gas-phase reaction SeEt2 + H2O → SeEt(OH) + C2H6; r2SCAN-D4//PBE0-D3(BJ) (remark: not checked against measurements); enthalpy change of the reaction at 298 K: 53.9 kJ/mol
O vacancy with 2 N in place of 2 O beside it near the interface of amorphous Al2O3 on bixbyite In2O3(001), 0.0 Å into the bixbyite In2O3 from interface 1; hybrid DFT (HSE06) (remark: one site in one model; one charge is only metastable; includes a wider rearrangement of the stack; this method missed its lab check); ε(+4/+3) relative to the valence band maximum of bixbyite In<sub>2</sub>O<sub>3</sub>: 2.82 eV; ε(+3/+2) relative to the valence band maximum of bixbyite In<sub>2</sub>O<sub>3</sub>: 3.06 eV
amorphous InZnO_x (In/Zn = 1/5), O atom (of those within 4 Å) whose 1s level changes most at an O vacancy (charge +2); DFT (r2SCAN) (remark: such values missed their lab check; a learned potential made the glass; some sites include a lasting rearrangement of the glass); ¹⁷O NMR quadrupolar coupling magnitude abs(C_Q), averaged over 8 sites: 2.43 MHz; smallest magnitude of C_Q = e²qQ/h for ¹⁷O among 8 sites: 1.51 MHz; ¹⁷O NMR quadrupolar coupling magnitude abs(C_Q), highest of 8 sites: 3.49 MHz; standard deviation (1σ) of the magnitude of the ¹⁷O quadrupolar coupling constant C_Q over 8 sites: 0.69 MHz; mean absolute nuclear quadrupole coupling constant C_Q of oxygen-17 across the 3 sites bonded to 1 indium and 3 zinc neighbours: 3.04 MHz; size of the quadrupole coupling C_Q of ¹⁷O (mean over the 4 sites where it's bonded to 4 Zn): 1.90 MHz
gas-phase dissociative ionization e⁻ + InMe2(AsH3) → InMe(AsH3)⁺ + CH3 + 2 e⁻; B2GP-PLYP-D3(BJ)//ωB97X-D3(BJ) (remark: not checked against measurements); thermochemical threshold at 0 K: 7.91 eV
tetragonal tungsten disilicide in I4/mmm, Pt<sub>i</sub>; DFT (r2SCAN) (remark: not checked against measurements; may not be converged with the cell's size); Pt defect formation energy (reference: elemental bulk Pt): 4.22 eV
the gas-phase reaction S(NEtMe)2 → S(NEtMe) + NEtMe; a collision-limit estimate on CCSD(T)//PBE0-D3(BJ) (remark: not checked against measurements); log₁₀ of the upper-bound high-pressure-limit rate coefficient in s⁻¹ at 200 °C: -1.5; log₁₀ of the upper-bound high-pressure-limit rate coefficient in s⁻¹ at 300 °C: 2.4; log₁₀ of the upper-bound high-pressure-limit rate coefficient in s⁻¹ at 400 °C: 5.1
RuO<sub>4</sub> adsorbed on the bare (111) facet of Ir, coverage 0.98 per nm², intact; vdW-DF2 (remark: at best metastable, as a reacted form is lower in r2SCAN+rVV10); shortest adsorbate–surface Ru–Ir distance: 2.67 Å
polar orthorhombic (Pca21) ZrO2 with Y on 3.12% of the cation sites, Sc on 3.12% of the cation sites and compensating vacancies on 1.56% of the O sites, stress-free, one quasi-random Zr30YScO63 cell; DFT-PBEsol; tr(ε^S)/3 (static, relative): 26.1; static dielectric constant along the long a axis at fixed strain: 22.3; low-frequency dielectric constant along [010], clamped cell: 28.0; ε<sub>c</sub> at fixed strain (static, polar axis): 28.0
a free-standing (110) film of 8 cation layers cut from polar orthorhombic (Pca21) ZrO2, polar axis c, at +3% biaxial strain, bare; HSE06 on r2SCAN+rVV10 geometries (remark: this method missed its lab check; the k-mesh can miss a band edge); ionisation energy from the bulk band edge (mean of both faces): 6.79 eV
a-InGaZnO (In:Ga:Zn = 3:1:2), Zn atom (bonded to 4 O at 1.95 to 2.01 Å), defect-free, quenched sample 5; DFT (r2SCAN) (remark: such values missed their lab check; a learned potential made the glass; the sign means little, as η is near 1); C_Q(⁶⁷Zn): -12.0 MHz; quadrupolar asymmetry parameter η<sub>Q</sub>: 0.96
the asymmetric 50.1° grain boundary (2 -3 0)/(-2 8 -7) (Σ39) in fcc Rh; LAK + Landauer transport (remark: the same calculation in r2SCAN missed its lab check; a form of nearly equal energy has another resistance); AR: 0.426 fΩ m²; mean electron reflectance with the (2 -3 0) grain as the incident side: 50.3 %; mean electron reflectance with the (-2 8 -7) grain as the incident side: 49.4 %; Landauer conductance per unit cross-sectional area: 1.171 ×10¹⁵ S/m²
(110)-oriented molybdenum with a clean surface, etch step SF6(g) → 4 F (each on 3 Mo) + SF2 (on 2 Mo) (SF6 breaking its S-F bond), 1.12 nm² cell; r2SCAN+rVV10 (remark: not checked against measurements); E(TS) − E(adsorbed state): 0.08 eV; E<sub>TS</sub> relative to the separated reactants: -0.20 eV; reverse activation barrier, E<sub>a</sub>,rev: 9.38 eV; E<sub>a</sub>,overall (largest rise from any state to a later one): 0.08 eV
gas-phase reaction CoHCl → Co + HCl; transition-state theory on ωB97M-V//PBE0-D3(BJ) (remark: not checked against measurements); log10 of the high-pressure-limit unimolecular rate constant k∞ in s⁻¹ at 200 °C: -11.2; log10 of the high-pressure-limit unimolecular rate constant k∞ in s⁻¹ at 300 °C: -6.9; log10 of the high-pressure-limit unimolecular rate constant k∞ in s⁻¹ at 400 °C: -3.9
uncovered (0001) face of ruthenium, N atom (bonded to Ru of the surface) of reacted NF3 (split into N (on Ru) and 3 × F (on Ru)), coverage 0.99 per nm²; r2SCAN ΔSCF on r2SCAN+rVV10 geometries (remark: not checked against measurements; other products may be lower); XPS chemical shift of N 1s vs. N bonded to 3 F in NF<sub>3</sub>(g) (adsorbate-free surface work function added): -12.30 eV; initial-state N 1s binding energy shift (vs. N bound to 3 F in gaseous NF<sub>3</sub>, work function of the adsorbate-free surface added): -6.31 eV; core-hole relaxation component of the nitrogen 1s binding energy shift relative to N bonded to 3 F in an isolated NF<sub>3</sub> molecule, vacuum-aligned by adding the work function of the adsorbate-free slab: -5.99 eV
cubic niobium carbide in Fm-3m, cleavage fracture on (111) planes, cut between atomic planes 1.29 Å apart, with C outermost on one side and Nb on the other; DFT (r2SCAN); tensile stress across the cleavage plane when rigidly opened by 1.05 Å: 56.7 GPa; tensile stress across the cleavage plane when rigidly opened by 1.4 Å: 40.4 GPa; tensile stress across the cleavage plane when rigidly opened by 1.9 Å: 19.8 GPa; tensile stress across the cleavage plane when rigidly opened by 2.6 Å: 6.41 GPa; tensile stress across the cleavage plane when rigidly opened by 3.6 Å: 1.41 GPa
underdense amorphous InGaZnO<sub>4</sub> of density 5.24 g/cm³, O atom (bonded to 2 In and 2 Zn at 2.05 to 2.26 Å), defect-free, quenched sample 2; DFT (r2SCAN) (remark: such values missed their lab check; a learned potential made the glass); C_Q (e²qQ/h) of ¹⁷O: -3.54 MHz; quadrupolar asymmetry parameter η<sub>Q</sub>: 0.70
Cu<sub>2</sub>O(100) slab with 5.6 bridge-bonded OH per nm² (native Cu oxide model), reaction C2H3O2* + H2 → AcOH + H* at a full inhibitor layer of acetic acid (bound by AcOH + OH* → C2H3O2* + H2O; 5.6 per nm²), 1.43 nm² cell; optB88-vdW//r2SCAN+rVV10 (remark: r2SCAN+rVV10 missed its lab check on layers' densities and losses; the reference surface relaxed to a lower form); reaction energy between isolated reactants and isolated products: 0.66 eV
dangling bond on an N atom bonded to two Si atoms close to the interface of nitrided SiO<sub>2</sub> with Si(001), 1.9 Å into the amorphous SiO2 from interface 2, total charge -1, reaction: N-H + H in a bond of the channel → bare N + H2; hybrid DFT (HSE06) (remark: one path at one site in one model; the bonds that change differ from those named; not checked against measurements); energy of the initial state relative to the neutral dangling bond alone, H2 in the gas and an electron at the conduction edge of Si: -1.55 eV; energy of the transition state relative to the neutral dangling bond alone, H2 in the gas and an electron at the conduction edge of Si: -0.32 eV; energy of the final state relative to the neutral dangling bond alone, H2 in the gas and an electron at the conduction edge of Si: -0.44 eV
the aqueous cleavage of the Al-O bond of [Al(OH)3-OSi(OH)3]⁻ (a cluster model of a silicate of Al) by HF2⁻, 3 further explicit waters, etchant at 1 mol/L, a path on which the metal first binds the new group; r2SCAN-D4/SMD//B3LYP-D4 (remark: this method missed its lab check; continuum solvation is poor at so high a charge; the metal has fewer neighbors than in many solids, so may react far more easily than its film; the metal may hold too few waters; ωB97M-V's barriers on metals are below measured ones; forms with a further bridge, which can be much lower, were left out); Gibbs free energy barrier at 25 °C (largest rise from the reactants or any preceding minimum): 48.3 kJ/mol; log10(k<sub>Eyring</sub>/s⁻¹) per bond at 25 °C with 1 mol/L etchant: 4.3
AlN(0001) with 0.75 ML OH and 0.25 ML H<sub>2</sub>O on the top-layer Al atoms, band of the Al-O stretch of OH bonded to Al (mixed with the motion of the slab's own bonds; 8 modes per cell), 1.0 nm² cell; DFT-PBEsol (remark: not checked against measurements; the slab has an unscreened polarization field; rough, from few k-points); in-plane infrared intensity I<sub>x</sub> + I<sub>y</sub> per cell: 500 km/mol
pair of neutral Na and Cs atoms in vacuum, lowest electronic state found, spin-unrestricted; scalar-relativistic r2SCAN; excess of α over β electrons at an interatomic distance of 0.2 Å: 0.00; excess of α over β electrons at an interatomic distance of 0.25 Å: 0.00; excess of α over β electrons at an interatomic distance of 0.3 Å: 0.00; excess of α over β electrons at an interatomic distance of 0.4 Å: 2; excess of α over β electrons at an interatomic distance of 0.45 Å: 4; excess of α over β electrons at an interatomic distance of 0.5 Å: 4
splitting of Al(CH2CHCH2)Cl2* into AlCl2* + CH2CHCH2* on the mixed aluminum/nickel-terminated NiAl(110) surface; harmonic transition-state theory on rev-vdW-DF2 (remark: this method missed its lab check on barriers); log10(k<sub>1</sub>/s⁻¹), forward step, T = 200 °C: 8.8; log10(k<sub>1</sub>/s⁻¹), forward step, T = 300 °C: 9.4; log10(k<sub>1</sub>/s⁻¹), forward step, T = 400 °C: 9.9; log10 of the backward rate constant in site⁻¹ s⁻¹ at 300 °C and unit coverages: 10.4; log10 of the reaction probability per incident gas molecule at 300 °C: 0.0
transition state of the first step in aqueous-phase Si-Ge cleavage of the SiGe model compound Si(OH)<sub>3</sub>-GeH<sub>3</sub> by H2O, 3 further explicit waters, in pure water, associative path; at this point: Si-O forms; ωB97M-V/SMD//B3LYP-D4; Wiberg bond order (WBO) of the silicon–germanium bond to the leaving group: 0.88; IAO charge on the central Si atom: 1.55 e; IAO charge q(Ge) of the leaving atom: 0.14 e; Wiberg index for the partially formed Si-O bond: 0.22
perovskite-phase BaZrO<sub>3</sub> with Ca occupying 4 of the Ba sites in 8 formula units, one quasi-random cell, stress-free, space group Pm; DFT-PBEsol (remark: not checked against measurements); minimum Γ-point optical phonon wavenumber (40-atom cell, without LO/TO splitting): 66 cm^-1; maximum zone-center optical frequency ω<sub>max</sub> for the 40-atom cell excluding LO-TO splitting: 774 cm^-1
Ti_Al at the (101)[010] symmetric tilt grain boundary in θ-CuAl<sub>2</sub>, one solute atom per 0.92 nm²; DFT (r2SCAN) (remark: not checked against measurements; a lower structure of the clean boundary exists); impurity segregation energy at the most favourable site with respect to a substitutional lattice site in bulk CuAl<sub>2</sub> (negative = exothermic): -0.12 eV
gas-phase reaction Si2Cl6 + HF → Si(SiCl3)FCl2 + HCl; ωB97M(2)//PBE0-D3(BJ) (remark: not checked against measurements; the barrier from the reactants' complex may be much higher); H<sub>TS</sub> − ΣH(separated reactants) at 298 K, one step: 107.1 kJ/mol
peroxide O-O bond arising from self-trapping of holes (net charge +2) in amorphous In-Ga-Zn-O with [In]:[Ga]:[Zn] = 1:4:1, on atoms within a few Å of an O site at the top of the valence band, originally bonded to Ga at 1.82 Å, Ga at 1.91 Å, In at 2.10 Å; hybrid DFT (HSE06) (remark: a learned potential made the glass; not checked against measurements, and a related check on crystals missed; a single hole may be bound too weakly; one site in one model; includes a lasting rearrangement of the glass); (+2/+1) level's depth below the conduction band minimum: 1.47 eV; (+2/+1) level relative to the valence band maximum: 1.56 eV
hexagonal barium disilicide in P6/mmm, r2SCAN structure; LAK (remark: the lattice has imaginary phonons at 295 K in one or more functionals); specific Sharvin conductance, (0001) plane: 0.313 ×10¹⁵ S/m²; specific Sharvin conductance, (10-10) plane: 0.681 ×10¹⁵ S/m²; specific Sharvin conductance, (11-20) plane: 0.685 ×10¹⁵ S/m²; specific Sharvin conductance, (10-11) plane: 0.587 ×10¹⁵ S/m²
I-exchanged Si(111):H (one H per top Si atom) with 5.2 H per nm² converted to I, removal of one surface atom as SiI(g), 1.15 nm² cell; RPBE//r2SCAN+rVV10 (remark: not checked against measurements; an upper bound); energy cost of removal at the easiest site found, with any ligands abstracted from the surface: 4.57 eV
As dangling bond (backed by one As, one Ga and one In) with added H near the interface of Al2O3 on As-terminated In0.5Ga0.5As(001), 0.9 Å into the In0.5Ga0.5As from interface 1, the upper As-terminated (001) face of In0.5Ga0.5As against Al2O3; hybrid DFT (HSE06) (remark: one site in one model; a lower structure may be missing; not checked against measurements); binding energy (positive if bound) relative to interstitial H 9.1 Å into the In0.5Ga0.5As (Fermi level at mid-gap of In0.5Ga0.5As): 1.34 eV; binding energy (positive if bound) relative to interstitial H 9.1 Å into the In0.5Ga0.5As (Fermi level at the CBM of In0.5Ga0.5As): 1.34 eV
amorphous Al<sub>2</sub>O<sub>3</sub> with 7.2×10¹⁴ OH/cm², reaction [C2H2N3]* + Mo(CO)6 → [C2H2N3]Mo(CO)5* + CO at a full inhibitor layer of 1,2,4-triazole (bound by triazole + OH* → C2H2N3* + H2O; 2.7 per nm²), 1.11 nm² cell, gas at 10 Pa; transition-state theory on HSE06-D3(BJ)//r2SCAN+rVV10 (remark: not checked against measurements; an unconfirmed saddle; one patch of a glass that a learned potential made; the slab has a lower form; with estimated vibrations); log10 of the rate constant from the adsorbed state in s⁻¹ at 250 °C: -4.1
gaseous RuCpCl⁺, doublet, cation of: chloro(cyclopentadienyl)ruthenium; ωB97X-D3(BJ); central atom–ligand distance d(Ru–C): 2.128 Å; Ru–Cl distance: 2.152 Å; Cl–Ru–Cp(centroid) angle: 180 deg